{"formula": "RbPbBi", "sg": "P63mc", "xc": "LDA", "remark": "doubtful: it includes the strain energy of another functional's geometry", "energy of formation [eV per atom]": -0.25}
{"formula": "rock-salt barium oxide", "case": "[001], [110] shear strain component = +1.5%", "xc": "sX-LDA", "theoretical smallest direct gap [eV]": 2.823, "energy relative to the unstrained cell [meV/atom]": 0.525, "shear stress [GPa]": 0.551, "expt.": "unstrained BaO (NaCl type, Fm-3m): smallest direct gap = 3.98 eV (single crystal, 2 K, direct gap at X point)"}
{"formula": "Cu4AlGa2BS8", "sg": "#5", "case": "(001) plane strained biaxially by -1%", "xc": "HSE06", "lattice constant a [Å]": 7.370, "lattice constant b [Å]": 10.03, "lattice constant c [Å]": 7.531, "density [g/cm³]": 4.105, "mean distance to the nearest neighbour [Å]": 2.162, "shortest distance from B to its first shell of neighbours [Å]": 1.954}
{"formula": "Mg4IrPdIn2 intermetallic", "sg": "#187", "xc": "r2SCAN", "density [g/cm³]": 6.644, "mean distance to the nearest neighbour [Å]": 2.718, "lattice constant a [Å]": 4.621, "lattice constant c [Å]": 8.454, "mean distance from the Pd site to its 11 nearest neighbours [Å]": 2.908}
{"formula": "ScBi3Ru2O9 (scandium bismuth ruthenium oxide)", "sg": "#12", "case": "5 GPa", "xc": "PBEsol", "volume [Å³ per atom]": 12.4}
{"formula": "orthorhombic nickel germanide", "case": "(001) plane strained biaxially by +2%", "xc": "LDA", "density of states within about 0.2 eV of the Fermi level [states/eV per atom]": 0.289}
{"formula": "MgCdZnSe3 (magnesium cadmium zinc selenide)", "sg": "#44", "xc": "PBEsol", "transverse speed of sound in a polycrystal [km/s]": 1.949, "elastic Debye temperature [K]": 221.7}
{"formula": "MgLiCuSiSTe3", "sg": "P1", "xc": "evGW@r2SCAN", "onset of strong absorption (10 per μm) [eV]": 3.023, "reflectance at 589 nm [%]": 21.37, "refractive index at 589 nm": 2.719, "extinction coefficient at 589 nm": 0.000, "refractive index at 193 nm": 2.445, "extinction coefficient at 193 nm": 1.849}
{"formula": "MoCl4 (molybdenum tetrachloride)", "sg": "#65", "xc": "HSE06", "largest spin moment on one atom [μB]": 1.554}
{"formula": "HgZn5S5Se", "sg": "#156", "case": "uniaxially strained by -2.4% along [0001]", "xc": "Stillinger-Weber (force field)", "energy relative to the unstrained cell [meV/atom]": 3.697, "uniaxial stress, positive in tension [GPa]": -2.392}
{"formula": "YScTi2V2Ir4", "sg": "#21", "xc": "PBEsol", "volume [Å³ per atom]": 17.8}
{"formula": "Ga6AlBN4As4", "sg": "#1", "case": "(001) plane strained biaxially by +3%", "xc": "r2SCAN", "lattice constant a [Å]": 6.916, "lattice constant b [Å]": 6.979, "lattice constant c [Å]": 6.996, "density [g/cm³]": 5.196, "mean distance to the nearest neighbour [Å]": 1.999, "shortest distance from Al to its first shell of neighbours [Å]": 1.870}
{"formula": "Pd2Ge (palladium germanide)", "sg": "#129", "xc": "r2SCAN", "density of states within about 0.2 eV of the Fermi level [states/eV per atom]": 0.172}
{"formula": "Ti6C3S2", "sg": "#12", "case": "(100) plane strained biaxially by -1%", "xc": "r2SCAN", "lattice constant a [Å]": 5.515, "lattice constant b [Å]": 9.400, "lattice constant c [Å]": 5.811, "density [g/cm³]": 4.490, "mean distance to the nearest neighbour [Å]": 2.158, "shortest distance from C to its first shell of neighbours [Å]": 2.092}
{"formula": "SnS", "sg": "Pm-3m", "xc": "optPBE-vdW", "density of states within about 0.2 eV of the Fermi level [states/eV per atom]": 0.477, "mean Fermi velocity [10⁵ m/s]": 5.287}
{"formula": "Li2BaCrO4 (lithium barium chromium oxide)", "sg": "#121", "case": "using the Li2SrCrO4 cell parameters", "xc": "LC-ωPBE", "elastic constant C44 [GPa]": 15.32, "largest spin moment on one atom [μB]": 1.597, "Poisson's ratio (Hill average)": 0.385, "longitudinal speed of sound in a polycrystal [km/s]": 6.096, "transverse speed of sound in a polycrystal [km/s]": 2.637, "elastic Debye temperature [K]": 390.7}
{"formula": "WPdNi2Ge2", "sg": "P4mm", "xc": "optPBE-vdW", "remark": "doubtful: it includes the strain energy of another functional's geometry", "energy of formation [eV per atom]": -0.07}
{"formula": "ordered Ta2In0.5Ga0.5", "sg": "#12", "xc": "BLYP", "remark": "doubtful: it includes the strain energy of another functional's geometry", "energy of formation [eV per atom]": 0.15}
{"formula": "bismuth-IV", "case": "uniaxial strain ∥ [001]: +4.5%, transverse dimensions constant", "xc": "r2SCAN", "theoretical band gap [eV]": 0.00, "expt.": "Bi (phase not stated): band gap = 0.8 eV (monolayer, planar honeycomb bonded to SiC(0001), topologically nontrivial gap)"}
{"formula": "Mg2Sc2S3Te2", "sg": "#164", "xc": "vdW-DF3-opt1", "remark": "doubtful: it includes the strain energy of another functional's geometry", "energy of formation [eV per atom]": -1.32}
{"formula": "Ni2PdAl", "sg": "P4/mmm", "xc": "SevenNet-0 (machine-learned potential)", "energy of formation [eV per atom]": -0.48}
{"formula": "PdAu intermetallic", "sg": "#221", "xc": "HSE06", "density of states within about 0.2 eV of the Fermi level [states/eV per atom]": 0.368, "mean Fermi velocity [10⁵ m/s]": 6.962}
{"formula": "ordered Zr0.5Ti0.5N", "sg": "#5", "case": "biaxially strained by -4.5% in the (010) plane, cell otherwise fixed", "xc": "PET-MAD-S 1.6 (machine-learned potential)", "energy relative to the unstrained cell [meV/atom]": 84.69, "mean in-plane stress, positive in tension [GPa]": -30.90}
{"formula": "β-tin selenide", "case": "uniaxially strained by +2% along [001]", "xc": "HSE06@PBE", "theoretical smallest direct gap [eV]": 0.736, "expt.": "unstrained SnSe (Pnma): smallest direct gap = 1.3 eV (bulk)"}
{"formula": "LaCoAs (lanthanum cobalt arsenide)", "sg": "#109", "case": "using the LaPtAs cell parameters", "xc": "HSE06", "net moment [μB per atom]": 0.33}
{"formula": "MgGa2Se2S2", "sg": "C2", "case": "on the lattice of MgAl2Se2S2", "xc": "r2SCAN", "theoretical band gap [eV]": 2.12}
{"formula": "ordered Sn0.8Ge0.2S0.8Se1.2", "sg": "#156", "case": "uniaxially strained by +2.4% along [0001]", "xc": "r2SCAN+D3(BJ)", "energy relative to the unstrained cell [meV/atom]": 0.923, "uniaxial stress, positive in tension [GPa]": 0.566}
{"formula": "Hf3SSe2Te3", "sg": "#156", "case": "(0001) plane strained biaxially by +0.8%", "xc": "r2SCAN+rVV10", "lattice constant a [Å]": 3.861, "lattice constant c [Å]": 19.32, "density [g/cm³]": 7.378, "mean distance to the nearest neighbour [Å]": 2.740, "shortest distance from Hf to its first shell of neighbours [Å]": 2.555, "longest distance from Hf to its first shell of neighbours [Å]": 2.861}
{"formula": "ZnLa2C2", "sg": "I4/mmm", "case": "on the lattice of MgLa2C2", "xc": "PBEsol", "mean distance to the nearest neighbour [Å]": 2.278, "mean distance from the Zn site to its 2 nearest neighbours [Å]": 2.005}
{"formula": "OsN3O3Br", "sg": "P63mc", "xc": "PET-MAD-S 1.6+D3(BJ) (machine-learned potential)", "remark": "without LO-TO splitting", "top optical phonon [cm⁻¹]": 1880}
{"formula": "ordered In0.5Ga0.5Se0.5Te0.5", "sg": "#160", "xc": "r2SCAN+D3(BJ)", "energy of formation [eV per atom]": -0.50}
{"formula": "Ruddlesden-Popper barium orthostannate", "sg": "#139", "xc": "PBEsol", "mean electron mass [electron masses]": 0.38}